First-principles data

Calculations on an O vacancy near the o-HfO2(100)/a-SiO2 interface (4.5 Å from interface 1 on the orthorhombic HfO2 side, site coordinated by 3 Hf) with HSE06 (remark: one site in one model; a nearby site is lower; a lower state of another sort isn't counted; this method missed its lab check) yield a spacing of the (q/q−1) and (q+1/q) charge transition levels, U_eff = ε(q/q−1) − ε(q+1/q), at q = +1 of 0.28 eV.
Calculations on F trapped at a vacancy in Os in P63/mmc (F next to 3 Os, including the vacancy's formation, F taken from F2 gas) with r2SCAN (remark: not checked against measurements) yield an energy of solution ΔE_sol (ZPE not included) of 2.94 eV and an E_sol (with ZPE) of 2.97 eV.
Calculations on interstitial In in TiAlN2 in I41/amd (an ordered alloy) with optB86b-vdW on r2SCAN geometries (remark: not checked against measurements; it pushes an atom of Ti off its site) yield a dissolution energy of In, referenced to bulk In of 12.39 eV.
Calculations on gaseous RhH(PF3)2 (name: hydridobis(trifluorophosphine)rhodium) with G0W0@ωB97X-D3(BJ)//ωB97X-D3(BJ) (remark: not checked against measurements) yield an electron binding energy of occupied level 7, numbered downward from the highest with degenerate levels taken together of 14.4 eV, an electron binding energy of occupied level 8, numbered downward from the highest with degenerate levels taken together of 15.8 eV, an electron binding energy of occupied level 9, numbered downward from the highest with degenerate levels taken together of 16.3 eV, an electron binding energy of occupied level 10, numbered downward from the highest with degenerate levels taken together of 17.4 eV, an electron binding energy of occupied level 11, numbered downward from the highest with degenerate levels taken together of 18.6 eV and an electron binding energy of occupied level 12, numbered downward from the highest with degenerate levels taken together of 19.4 eV.
With PBE0-D3(BJ)/SMD//B3LYP-D4 with no outer waters, we obtain for [Hf(OH)4(H2O)2](aq) + C6H15NO3 ⇌ [Hf(C6H12NO3)(OH)(H2O)2](aq) + 3 H2O (ligand, in any protonation state: triethanolamine) (remark: not checked against measurements, and ωB97M-V/SMD's mean absolute error on binding constants is 9.3 log units) a log10(K_eq) at T = 25 °C of 8.8.
Calculations on the reaction SiI* → I* + Si* on Co/Si-terminated CoSi2(110) with optB88-vdW//rev-vdW-DF2 (remark: not checked against measurements) yield an energy of reaction with all species adsorbed separately of 0.00 eV.
Calculations on the B_Al-B_Al complex in wurtzite aluminium nitride (charge +1, C1 symmetry, local vibrational mode: the 2nd highest of 2) with RPBE at r2SCAN's lattice yield a vibrational frequency in the harmonic approximation of 968 cm^-1.
Calculations on interstitial B inside the layer in free-standing monolayer 1T-PtSe2 with rev-vdW-DF2 (remark: not checked against measurements) yield a binding energy of the free neutral atom to the sheet (positive if bound) of 4.95 eV.
Calculations on the elementary step Ir(acac)3* → Ir(CH3C(O)CC(CH3)O)(acac)2* + H* on Ir(111) with 15.5 Zn nm⁻² preadsorbed (1.61 nm² cell, acac: acetylacetonate) with harmonic transition-state theory on rev-vdW-DF2 (remark: this method missed its lab check on clean surfaces' barriers; the barrier may be too high, as the path starts above the reactants' lowest state; may be too fast, as any rise to the separated fragments isn't counted) yield a 200 °C forward rate constant, log10(k/s⁻¹) of -13.9, a 300 °C forward rate constant, log10(k/s⁻¹) of -9.6, a 400 °C forward rate constant, log10(k/s⁻¹) of -6.6 and a log10 of the probability of reaction per surface impingement from the gas at 300 °C of -24.0.
With r2SCAN+rVV10, we obtain for an O atom (bonded to H and C, and to Al of the surface; donating an H bond to O) of intact adsorbed EtOH on hydroxyl-terminated alpha-Al2O3(0001) with 5.1 terminal and 5.1 bridging OH groups per square nanometer (surface concentration Γ = 0.73 nm⁻²) (remark: a bond of the surface opens) an O-H bond distance of 0.99 Å, an O-C bond distance of 1.45 Å, an interatomic distance of the O-Al bond (adsorbate to substrate) of 1.99 Å, a H-bond distance between its own H and the accepting O atom of 1.91 Å and a perpendicular height above the outermost heavy atom of the adsorbate-free substrate of -0.1 Å.
With r2SCAN, we obtain for columbium in Im-3m (tensile loading in the [111] direction, uniaxial stress state) a strain perpendicular to both the pulling direction and [1-10] at 1% axial extension of -0.5 %, a strain perpendicular to both the pulling direction and [1-10] at 2.5% axial extension of -1.1 %, a strain perpendicular to both the pulling direction and [1-10] at 3.8% axial extension of -1.7 %, a strain perpendicular to both the pulling direction and [1-10] at 4.4% axial extension of -1.9 %, a strain perpendicular to both the pulling direction and [1-10] at 5% axial extension of -2.2 % and a strain perpendicular to both the pulling direction and [1-10] at 7.5% axial extension of -3.2 %.
With r2SCAN, we obtain for the point defect Pt_W in tungsten hemicarbide in P-31m (remark: not checked against measurements) a dissolution energy of Pt with elemental bulk Pt and W as reference states of 1.32 eV.
With LDA on r2SCAN+rVV10 geometries, we obtain for a shorted capacitor of wurtzite Al0.86B0.14N (0001) between Si-ended CoSi2(111) electrodes (8 cation planes thick, ordered alloy with zigzag chains of the rarer cation, fluorite-type CoSi2 strained to fit the film, abrupt single-domain model) (remark: the same calculation in r2SCAN+rVV10 missed its lab check; the electrode is strained by up to 7.1%; an electrode reconstructed; includes any change in the interface's bonding) a change in electron Schottky barrier height on polarization reversal (P away from minus toward the electrode) of -0.22 eV.
With one-shot HSE06 on r2SCAN+rVV10 orbitals and geometries, we obtain for a free-standing (100) film of body-centred-tetragonal ZnO, space group P42/mnm, 6 cation layers thick (indexing cell 5.5 × 5.5 × 3.3 Å, surface cell 2×1, H2O coverage per face: 4 per 36 Å²) (remark: not checked against measurements; some molecules are loosely bound and turn easily; sensitive to the arrangement of H; the k-mesh can miss a band edge) a bulk-referenced electron affinity (average of the two surfaces) of 4.33 eV.
Calculations on the transition state of the gas-phase oxidative addition Ir(Me-amd)(CO) + CH3CH2I → Ir(Me-amd)(C2H5)I(CO) (singlet path; Me-amd: N,N'-dimethylacetamidinate) with ωB97X-D3(BJ) yield a r(C–I) for the bond being broken of 2.36 Å, a MBO of the breaking C–I bond of 0.75, an Ir-C distance (forming bond) of 2.60 Å, a Mayer bond order between the bond-forming Ir and C atoms of 0.27, an Ir-I distance (forming bond) of 2.60 Å and a Mayer bond order between the bond-forming Ir and I atoms of 0.62.
Calculations on the elementary step SiH2I2* → SiH2I* + I* on the Si termination of tetragonal MoSi2(112) at 8.1 nm⁻² Cl precoverage (cell cross-section 1.24 nm^2) with rev-vdW-DF2 (remark: this method missed its lab check on clean surfaces' barriers; the surface itself rearranges; the layer rearranges into a higher form than its reference, and a lower one may exist; the layer rearranges into a lower form than its reference; the layer has a lower arrangement that the search missed; may include a further rebuilding of the surface; the barrier may be too low, as DFT didn't follow the whole path) yield a reverse E_a relative to isolated adsorbed products of 1.12 eV.